Simulation summary

MoSeS (space group P-3m1, no. 164), two-dimensional structure, 4 monolayers | GGA-PBE | E_vac − E_VBM: 5.3 eV
R-Nb2O5, (110) surface, d_slab = 11.0 Å | GGA-PBEsol | E_vac − E_VBM: 6.7 eV [expt.: Nb2O5 (phase not stated): ionisation energy = 7.79 eV]
Sc5InN6 (space group C2/m), (100) surface, 9.5 Å film | GGA-PBEsol | E_vac − E_VBM: 3.5 eV
Cd5SeTe4 (space group R3m, no. 160), (010) surface, d_slab = 6.8 Å | r²SCAN | E_vac − E_VBM: 5.5 eV
Al2CS (space group P3m1, no. 156), (11-20) surface, d_slab = 3.5 Å | LDA | E_vac − E_VBM: 5.5 eV
Ga2TeSe (space group R3m), sheet, 3 layers | LDA (remark: doubtful) | E_vac − E_VBM: 4.7 eV
LiCaN (space group Pnma, no. 62), (010) surface, d_slab = 7.3 Å | r²SCAN | E_vac − E_VBM: 3.1 eV
CsKTe3 (space group Cmc21, no. 36), (110) surface, d_slab = 6.9 Å | PW91 | E_vac − E_VBM: 4.2 eV
Si4H, two-dimensional structure, outermost H replaced by Cl | GGA-PBEsol | E_vac − E_VBM: 5.4 eV
CsTlI2 (space group P-3m1, no. 164), (10-10) surface, d_slab = 13.5 Å | GGA-PBE | E_vac − E_VBM: 5.5 eV
LiBeAs (space group P4/nmm, no. 129), (100) surface, d_slab = 5.6 Å | GGA-PBE | E_vac − E_VBM: 4.2 eV
In5NAs4 (space group R3m, no. 160), (11-20) surface, d_slab = 6.3 Å | LDA | E_vac − E_VBM: 5.0 eV
Cd3SeTe2 (space group Imm2, no. 44), (010) surface, d_slab = 20.2 Å | LAK | E_vac − E_VBM: 5.6 eV
wurtzite AlSb, (10-10) surface, d_slab = 15.1 Å | PBE+D2 | E_vac − E_VBM: 4.8 eV [expt.: AlSb (phase not stated): ionisation energy = 5.22 eV (photothreshold)]
BiSb3Te6, sheet | HSE06@PBE | E_vac − E_VBM: 5.2 eV
CuInTe2 (space group I-42d, no. 122), (110) surface, d_slab = 6.7 Å | r²SCAN | E_vac − E_VBM: 5.0 eV